First-principles data

Within HSE06, Ta on Hf's site next to a vacancy of O in HfZrO4 in Pc (polar orthorhombic phase, Hf and Zr in alternate (001) planes, charge -2, spin 1/2, on the O site with 1 Hf and 2 Zr at a mean 2.11 Å, about C1 symmetry, nucleus: Ta with 5 O at 2.04 to 2.38 Å and 1 Zr at 2.83 Å, part of the defect and with the most spin) (remark: transition-metal guests' couplings missed their lab check; much of the isotropic part may be the PAW potential's error; the PAW potential made test molecules' isotropic parts too large; the orbital term is left out, and may be large; the isotropic part lacks core polarization; in a test radical the isotropic part was over 25% off the all-electron value) is found to have an isotropic hyperfine coupling constant of ¹⁸¹Ta of -96.7 MHz.
Within HSE06, a Ta dopant on a Ga site in beta-Ga2O3 in C2/m (charge +1, spin 1/2, on the Ga site with 6 O at a mean 2.00 Å, about Cs symmetry, nucleus: Ta with 6 O at 1.97 to 2.14 Å, part of the defect and with the most spin) (remark: transition-metal guests' couplings missed their lab check; sensitive to the k-mesh; much of the isotropic part may be the PAW potential's error; the PAW potential made test molecules' isotropic parts too large; rough, as it's sensitive to the k-mesh; the orbital term is left out, and may be large; the isotropic part lacks core polarization; in a test radical the isotropic part was over 25% off the all-electron value) is found to have an isotropic hyperfine coupling constant of ¹⁸¹Ta of -182 MHz.
Ta on Hf's site next to interstitial N in monoclinic HfO2 in P21/c (charge -3, spin 1/2, about C1 symmetry, nucleus: Ta with 6 O at 1.98 to 2.33 Å and 1 N at 2.10 Å, part of the defect and with the most spin) was studied in PBEsol on HSE06 geometries (remark: transition-metal guests' couplings missed their lab check; much of the isotropic part may be the PAW potential's error; the PAW potential made test molecules' isotropic parts too large; the orbital term is left out, and may be large; the isotropic part lacks core polarization), where its isotropic hyperfine coupling constant of ¹⁸¹Ta equals -178 MHz.